DFT results

At the scalar-relativistic r²SCAN level, a neutral Al atom interacting with a neutral Fe atom in vacuum (lowest-energy spin-unrestricted solution found) shows a difference between the numbers of majority- and minority-spin electrons at 0.45 Å of 1, a difference between the numbers of majority- and minority-spin electrons at 0.5 Å of 1, a difference between the numbers of majority- and minority-spin electrons at 0.6 Å of 1, a difference between the numbers of majority- and minority-spin electrons at 0.7 Å of 1, a difference between the numbers of majority- and minority-spin electrons at 0.8 Å of 1 and a difference between the numbers of majority- and minority-spin electrons at 0.9 Å of 1.
At the scalar-relativistic CCSD(T) level, a neutral Cs atom interacting with a neutral Re atom in vacuum (lowest-energy spin-unrestricted solution found) (remark: unlike r2SCAN's) shows a difference between the numbers of majority- and minority-spin electrons at 1.2 Å of 0.00 and a difference between the numbers of majority- and minority-spin electrons at 1.8 Å of 2.
According to scalar-relativistic r²SCAN, a neutral H atom interacting with a neutral Pb atom in vacuum (lowest-energy spin-unrestricted solution found) has a difference between the numbers of majority- and minority-spin electrons at 0.07 Å of 3, a difference between the numbers of majority- and minority-spin electrons at 0.1 Å of 3, a difference between the numbers of majority- and minority-spin electrons at 0.125 Å of 3, a difference between the numbers of majority- and minority-spin electrons at 0.15 Å of 3, a difference between the numbers of majority- and minority-spin electrons at 0.2 Å of 3 and a difference between the numbers of majority- and minority-spin electrons at 0.25 Å of 3.
According to scalar-relativistic CCSD(T), a neutral Y atom interacting with a neutral Lu atom in vacuum (lowest-energy spin-unrestricted solution found) (remark: unlike r2SCAN's) has a difference between the numbers of majority- and minority-spin electrons at 1.2 Å of 0.00, a difference between the numbers of majority- and minority-spin electrons at 1.8 Å of 0.00 and a difference between the numbers of majority- and minority-spin electrons at 2.2 Å of 0.00.
According to scalar-relativistic ωB97M-V, a neutral Y atom interacting with a neutral Rh atom in vacuum (lowest-energy spin-unrestricted solution found) (remark: unlike r2SCAN's) has a difference between the numbers of majority- and minority-spin electrons at 0.5 Å of 0.00, a difference between the numbers of majority- and minority-spin electrons at 0.6 Å of 0.00 and a difference between the numbers of majority- and minority-spin electrons at 0.7 Å of 0.00.
According to scalar-relativistic r²SCAN, a neutral B atom interacting with a neutral S atom in vacuum (lowest-energy spin-unrestricted solution found) has a difference between the numbers of majority- and minority-spin electrons at 0.3 Å of 1, a difference between the numbers of majority- and minority-spin electrons at 0.35 Å of 1, a difference between the numbers of majority- and minority-spin electrons at 0.4 Å of 1, a difference between the numbers of majority- and minority-spin electrons at 0.45 Å of 1, a difference between the numbers of majority- and minority-spin electrons at 0.5 Å of 1 and a difference between the numbers of majority- and minority-spin electrons at 0.6 Å of 1.
According to scalar-relativistic r²SCAN, a neutral Ar atom interacting with a neutral Re atom in vacuum (lowest-energy spin-unrestricted solution found) has a difference between the numbers of majority- and minority-spin electrons at 0.7 Å of 1, a difference between the numbers of majority- and minority-spin electrons at 0.8 Å of 1, a difference between the numbers of majority- and minority-spin electrons at 0.9 Å of 3, a difference between the numbers of majority- and minority-spin electrons at 1 Å of 3, a difference between the numbers of majority- and minority-spin electrons at 1.1 Å of 1 and a difference between the numbers of majority- and minority-spin electrons at 1.2 Å of 1.
According to scalar-relativistic Hartree-Fock, a neutral S atom interacting with a neutral Fe atom in vacuum (lowest-energy spin-unrestricted solution found) (remark: unlike r2SCAN's) has a difference between the numbers of majority- and minority-spin electrons at 1 Å of 4.